DFT results

Q: What does LAK on r2SCAN geometries give for an O atom (bonded to 2 In and 1 Ga; 3.14 Å from the defect) at interstitial H (charge -1; as a hydroxyl; nearest metals Zn at 2.4 Å, In at 2.6 Å, In at 3.0 Å, Ga at 3.2 Å and Ga at 3.2 Å) in a-InGaZnO4 (low density, 5.24 g/cc) (remark: such values missed their lab check; a learned potential made the glass; metals trap two of the electrons, and in HSE06 such forms are almost never as stable as charge +1; includes a lasting rearrangement of the glass)?
A: The electric quadrupole coupling constant C_Q of the O-17 nucleus is 4.26 MHz.